Pt4Pd in C2/m, (100) surface, 8.0 Å film
functional: PW91
workfunction: 5.42 eV

TiS (titanium monosulfide), (11-20)-oriented film, thickness ~11 Å, Te replacing the outermost S atoms
functional: DFT-PBEsol
workfunction: 3.77 eV

FeB-type titanium monosilicide in Pnma, orthorhombic, (001) surface, 10.0 Å slab
functional: DFT (r2SCAN)
workfunction: 4.12 eV

Ag in Fm-3m, (111) surface, 7.2 Å film
functional: DFT (r2SCAN)
workfunction: 4.56 eV
lab value: work function 4.56 eV (fcc, single crystal, (111) face)

Pd (palladium) in Fm-3m, cubic, (001) surface, 13.8 Å slab
functional: DFT-PBE
workfunction: 5.11 eV
lab value: Pd (Fm-3m): work function 5 eV (polycrystal, outgassed and annealed at high temperature in high vacuum)

AlBP2 in C2/m, monoclinic, (100) surface, 11.7 Å slab
functional: PBE+D3
workfunction: 5.51 eV

NiPd in P-6m2, hexagonal, (11-20) surface, 8.1 Å slab
functional: DFT-PBE
workfunction: 4.68 eV

AlZnSrSi2 in P3m1, trigonal, (11-20) surface, 8.3 Å slab
functional: DFT (r2SCAN)
workfunction: 4.06 eV

PtNiGeSi in P4mm, (110) surface, 7.1 Å film
functional: DFT (LDA)
workfunction: 5.05 eV

InAg in P3m1, trigonal, (11-20) surface, 9.4 Å slab
functional: DFT (LDA)
workfunction: 4.17 eV

InAg2 in R-3m, rhombohedral, (11-20) surface, 6.3 Å slab
functional: DFT (r2SCAN)
workfunction: 4.22 eV

MoReS4 in Pmma, sheet, 1 layer
functional: PBE+D3(BJ)
workfunction: 4.47 eV